Simulation summary

With r²SCAN, we obtain for an N vacancy near the interface of Al2O3 on GaN(0001) (0.9 Å into the GaN from interface 2, the N face, (000-1), of GaN against Al2O3, at a site bonded to 1 Al + 3 Ga) (remark: one site in one model; a metastable level in HSE06; not converged with the cell's size; the same calculation in HSE06 missed its lab check) an E(+3/+2) − EV, with EV of GaN of 0.23 eV.

Calculations on an N vacancy near the interface of pseudomorphic Al0.25Ga0.75N on GaN(0001) (3.6 Å into the GaN from interface 2, the N face, (000-1), of GaN against Al0.25Ga0.75N, at a site bonded to 4 Ga) with HSE (remark: one site in one model; a metastable level; this method missed its lab check) yield an E(+3/+2) − EV, with EV of GaN of 0.53 eV, a trap level (+3/+2) below EC of GaN of 2.68 eV, an E(+3/+2) − EV, with EV of Al0.25Ga0.75N of 0.71 eV, a trap level (+3/+2) below EC of Al0.25Ga0.75N of 3.01 eV, an E(+2/+1) − EV, with EV of GaN of 0.42 eV and a trap level (+2/+1) below EC of GaN of 2.79 eV.

With TASK, we obtain for an O vacancy near the interface of SiO2 deposited on the polar faces of GaN (0.7 Å into the amorphous SiO2 from interface 1, the Ga face, (0001), of GaN against SiO2, at a site bonded to 2 Ga + 1 Si) (remark: one site in one model; one charge is only metastable; includes a wider rearrangement of the stack; the same calculation in HSE06 missed its lab check) an E(-1/-2) − EV, with EV of GaN of 3.60 eV.

Calculations on an N vacancy near the interface of Si3N4 on the polar faces of GaN (1.2 Å into the amorphous Si3N4 from interface 1, the Ga face, (0001), of GaN against Si3N4, at a site bonded to 1 Ga + 2 Si) with HISS (remark: one site in one model; the glass itself may hold the carrier; the same calculation in HSE06 missed its lab check) yield an E(+1/0) − EV, with EV of GaN of 3.15 eV and an E(0/-1) − EV, with EV of GaN of 3.35 eV.

Calculations on vacant Ga site near the interface of pseudomorphic Al0.5Ga0.5N on GaN(0001) (6.0 Å into the Al0.5Ga0.5N from interface 2, the N face, (000-1), of GaN against Al0.5Ga0.5N, at a site bonded to 4 N) with r²SCAN (remark: one site in one model; one charge is only metastable; the defect moves or rebonds away from this site; includes a wider rearrangement of the stack; not converged with the cell's size; the same calculation in HSE06 missed its lab check) yield an E(+4/+3) − EV, with EV of GaN of -0.68 eV.